DFT results

We ran PBEsol on Co<sub>4</sub>Fe<sub>5</sub>Si<sub>3</sub> (Imm2, orthorhombic) and found that its longitudinal wave velocity of the polycrystalline aggregate is 7.072 km/s, its shear sound speed (polycrystalline) is 3.785 km/s and its Debye temperature Θ<sub>D</sub> from the average sound velocity is 572.3 K. When the (11-20) surface of RbTlI2 (R3m) (7.4 Å film) is calculated with HSE06, the E<sub>vac</sub> − E<sub>VBM</sub> is 5.55 eV. When ordered Ta<sub>0.5</sub>Nb<sub>0.5</sub>Zn<sub>3</sub> (P4/mmm, tetragonal) is calculated with r²SCAN+rVV10, the DOS near E<sub>F</sub> (about ±0.4 eV) is 0.322 states/eV per atom. When an ordered Mg<sub>0.25</sub>Cd<sub>0.25</sub>Zn<sub>0.5</sub>Te(11-20) slab (P3m1, trigonal) (11.0 Å film) is calculated with HISS, the calculated bandgap is 3.03 eV. We ran PBEsol on ordered MgZn<sub>0.75</sub>Cd<sub>0.25</sub>LaIn (P-43m, cubic) and found that its Voigt–Reuss–Hill shear modulus is 30.18 GPa, its polycrystalline Young's modulus (Hill) is 76.62 GPa, its largest normal-mode wavenumber at the simulation cell's Brillouin-zone center is 200.4 cm-1, its mixing enthalpy with respect to F-43m MgLaZnIn and F-43m MgLaCdIn is 0.459 meV per atom, its Hill-averaged Poisson ratio is 0.269 and its longitudinal wave velocity of the polycrystalline aggregate is 3.950 km/s. When a H<sub>2</sub>MnOCl<sub>2</sub>(100) slab (Pnma, orthorhombic) (8.9 Å film) is calculated with PBEsol+U, the E<sub>vac</sub> − E<sub>VBM</sub> is 6.20 eV. We ran r²SCAN-L on Ta-site W (W<sub>Ta</sub>) in CuCo<sub>3</sub>NbTa (Amm2, orthorhombic) (1 in 6) and found that its DOS near E<sub>F</sub> (about ±0.4 eV) is 1.324 states/eV per atom. When a CuNiRu<sub>2</sub>(110) slab (P4/mmm, tetragonal) (9.0 Å film) is calculated with vdW-DF3-opt2, the DOS near E<sub>F</sub> (about ±0.2 eV) is 1.418 states/eV per atom. When Cu-site Zn (Zn<sub>Cu</sub>) in AlGaCu<sub>4</sub>TiSc (P4/mmm, tetragonal) (1 in 16) is calculated with SOGGA (remark: doubtful: it includes the strain energy of another functional's geometry), the substitution energy is 0.26 eV. When a neutral Te vacancy defect (v<sub>Te</sub>) (site 6 of 7) in ordered Cd<sub>0.875</sub>Zn<sub>0.125</sub>Se<sub>0.125</sub>Te<sub>0.875</sub> (R3m, rhombohedral) (48-atom cell) is calculated with r2SCAN, the mean outward displacement of first-shell atoms from the defect site is -0.138 Å and the largest displacement magnitude among host-lattice atoms is 1.288 Å. When an Ir<sub>3</sub>MoTi<sub>4</sub>(100) slab (I4/mmm, tetragonal) (8.8 Å film) is calculated with r2SCAN, the DOS near E<sub>F</sub> (about ±0.2 eV) is 0.626 states/eV per atom. When an AlAu<sub>2</sub>La<sub>2</sub>(101) slab (P4/mbm, tetragonal) (10.8 Å film) is calculated with vdW-DF3-opt1, the work function is 3.12 eV. When Sb-site Mo (Mo<sub>Sb</sub>) (site 1 of 3) in SbTe (P-3m1, trigonal) (1 in 18) is calculated with r²SCAN+D3(BJ), the calculated highest occupied to lowest unoccupied eigenvalue gap is 0.027 eV. When the (001) surface of CaCoGa4 (Pmma) (13.5 Å film) is calculated with r2SCAN, the average distance from each atom to its closest neighbor is 2.522 Å, the film thickness measured between the outermost atomic centers is 11.97 Å and the minimum interatomic distance is 2.291 Å. We ran r2SCAN on Al-site Cr (Cr<sub>Al</sub>) in τ-AlMn (P4/mmm, tetragonal) (1 in 16) (remark: doubtful) and found that its lattice parameter a is 2.728 Å, its unit-cell parameter c is 3.607 Å, its average of the 12 shortest interatomic distances from the doping site is 2.670 Å and its change in cell volume per atom is 0.113 %. When an AgNiPt<sub>4</sub>(110) slab (P4/mmm, tetragonal) (5.8 Å film) is calculated with LDA, the net spin moment is 0.17 μB per atom. When Ir-site Pt (Pt<sub>Ir</sub>) in IrUSi<sub>3</sub> (I4mm, tetragonal) (1 in 5) is calculated with PBEsol, the DOS near E<sub>F</sub> (about ±0.4 eV) is 1.371 states/eV per atom, the spin polarisation near the Fermi level is 65.65 %, the net μ<sub>spin</sub> per cell is 10.64 μ_B and the largest single-site spin moment (m<sub>max</sub>) is 2.003 μ_B. When the (100) surface of CaCoSb2 (P4/nmm) (8.5 Å film) is calculated with HISS, the net spin moment is 0.52 μB per atom. When CuCdGaS3 (Cm) is calculated with HSE06, the calculated direct gap E<sub>g</sub>,dir is 1.412 eV. We ran r2SCAN on ordered YbNi<sub>2</sub>As<sub>0.5</sub>P<sub>1.5</sub> (Amm2, orthorhombic) and found that its density is 8.717 g/cm3, its average distance from each atom to its closest neighbor is 2.400 Å, its lattice parameter a is 5.516 Å, its b lattice parameter is 5.481 Å, its unit-cell parameter c is 9.435 Å and its mean P–neighbor distance (5 nearest neighbors) is 2.265 Å. We ran HSE06 on Ge-site Pb (Pb<sub>Ge</sub>) (site 3 of 3) in AlPt<sub>3</sub>Y<sub>2</sub>Ge<sub>4</sub> (P-4m2, tetragonal) (1 in 16) and found that its DOS near E<sub>F</sub> (about ±0.4 eV) is 0.222 states/eV per atom. When Au substituting for Pt (site 2 of 4) in Hf2Pt9Zn (P4/mmm) (1 in 18) is calculated with PET-OMat-S (machine-learned potential), the substitution energy is 0.81 eV. We ran r2SCAN on Co-site Rh (Rh<sub>Co</sub>) in Sn<sub>4</sub>CoMn (C2/m, monoclinic) (1 in 4) (remark: doubtful) and found that its substitution energy is -1.43 eV. We ran LDA on an YMg<sub>6</sub>Ca<sub>2</sub>(11-20) slab (P6/mmm, hexagonal) (13.6 Å film) and found that its work function is 3.68 eV. We ran HSE06 on Sn<sub>5</sub>InAg<sub>3</sub>Au<sub>3</sub>Pd<sub>3</sub> (R3, rhombohedral) and found that its DOS near E<sub>F</sub> (about ±0.4 eV) is 0.230 states/eV per atom. We ran optPBE-vdW on brannerite (Ti<sub>2</sub>UO<sub>6</sub>) (remark: doubtful) and found that its DOS near E<sub>F</sub> (about ±0.2 eV) is 0.659 states/eV per atom and its spin polarisation near the Fermi level is 93.92 %. We ran MACE-MPA-0 (machine-learned potential) on the (110) surface of Ba3Mg2 (P4/mmm) (6.0 Å film) and found that its surface formation energy is 0.30 J/m². We ran r²SCAN+D3(BJ) on a free-standing 2D crystal of Sb<sub>6</sub>Se<sub>4</sub>Te<sub>5</sub> (C2/m, monoclinic) (2 layers) and found that its cleaving energy is 0.30 J/m². When Sn<sub>3</sub>NiRu<sub>2</sub>Sc<sub>3</sub> (P-62m, hexagonal) is calculated with PBEsol, the DOS near E<sub>F</sub> (about ±0.2 eV) is 0.637 states/eV per atom, the Voigt–Reuss–Hill shear modulus is 54.47 GPa, the polycrystalline Young's modulus (Hill) is 143.5 GPa, the elastic tensor component C<sub>11</sub> is 208.6 GPa, the elastic tensor component C<sub>12</sub> is 111.8 GPa and the elastic tensor component C<sub>13</sub> is 99.10 GPa. We ran PBEsol+SOC on a neutral Bi vacancy defect (v<sub>Bi</sub>) in BiCd<sub>2</sub>YO<sub>6</sub> (R3, rhombohedral) (40-atom cell) and found that its net μ<sub>spin</sub> per cell is 4.998 μ_B, its largest single-site spin moment (m<sub>max</sub>) is 0.610 μ_B and its largest single-atom μ<sub>orb</sub> (magnitude) is 0.017 μ_B. We ran r2SCAN on PdFe<sub>2</sub>MnTi<sub>4</sub> (P4/mmm, tetragonal) and found that its DOS near E<sub>F</sub> (about ±0.4 eV) is 0.500 states/eV per atom. When a neutral Ga-on-Al antisite (site 4 of 4) in Ga4Al4N7P (Cm) (32-atom cell) is calculated with r2SCAN, the mean outward displacement of first-shell atoms from the defect site is 0.045 Å and the largest displacement magnitude among host-lattice atoms is 0.053 Å.